SnS$_{2}$ [I-42d, #122] by HSE06@PBE -> calculated minimum vertical band gap 2.853 eV [experiment: SnS2 (CdI2 type, P-3m1): smallest direct gap = 2.88 eV (single crystal, forbidden direct transitions, optical absorption)]